Calculated properties

With CCSD(T)//PBE0-D3(BJ), we obtain for the gas-phase reaction CrO2Cl2 + HF → CrO2FCl + HCl (remark: not checked against measurements; the program warned about an electronic state; the barrier from the reactants' complex may be much higher) an activation enthalpy at 298 K (one step, from separated reactants) of 71.0 kJ/mol.
Calculations on the reaction MoO(NH₂)(g) + e⁻ → MoO⁻(g) + NH₂(g) with r²SCAN-D4//ωB97X-D3(BJ) (remark: not checked against measurements; a ground state's spin is unsure) yield a thermochemical threshold energy at 0 K of 3.01 eV.
Calculations on boron at an interstitial site (Bᵢ) in ferroelectric orthorhombic hafnia (ground-state configuration along the migration path) with hybrid DFT (HSE06) (remark: a rival form or path lies close; not checked against measurements) yield a relaxation volume (charge +3, Fermi level at the valence band top) of 9.4 Å³ and a relaxation volume (charge +3, Fermi level at the conduction band bottom) of 13.7 Å³.
Calculations on a Si atom (in SiH; bonded to H, and to 3 Ir of the surface) of reacted SiH3 (split into SiH (on Ir) and 2 × H (on Ir)) on clean (111) surface of iridium (θ = 0.98 nm⁻²) with PBEsol ΔSCF on r²SCAN+rVV10 geometries (remark: its lab check passed, but had no case like this; other products may be lower) yield a core-level Si 2p3/2 binding energy (from the Fermi level, calibrated to one measured line) of 99.87 eV.